Compound & System & Theory & Remark & Result \\
\hline
clean Ru(0001) & reaction Ru(EtCp)2 → C14H17Ru* + H* (by C-H scission; Ru(EtCp)2 = bis(ethylcyclopentadienyl)ruthenium) at a full inhibitor layer of (dimethylamino)dimethyl(3,3,3-trifluoropropyl)silane (bound by SiMe2(C2H4CF3)(NMe2) → SiC7H15NF3* + ½ H2; 1.9 per nm²), less one molecule per cell,, in-plane cell area 1.57 nm² & optB88-vdW//r2SCAN+rVV10 & not checked against measurements; an unconfirmed saddle & transition-state energy (relative to the separated reactants) -0.89 eV; activation barrier (from the adsorbed state) 0.69 eV; shift of the transition-state energy by the inhibitor (inhibited less uninhibited surface, each at its best site) 0.79 eV \\
a-SiO₂ with a surface OH coverage of 4.1 per nm² & reaction [C6H5O]* + MoCl5 → Cl* + [C6H5O]MoCl4 at a full inhibitor layer of phenol (bound by phenol + OH* → C6H5O* + H2O; 4.1 per nm²), less one molecule per cell,, in-plane cell area 1.45 nm² & optB88-vdW//r2SCAN+rVV10 & not checked against measurements; an unconfirmed saddle; one patch of a glass that a learned potential made; the slab has a lower form & transition-state energy (relative to the separated reactants) 0.63 eV; activation barrier (from the adsorbed state) 1.50 eV \\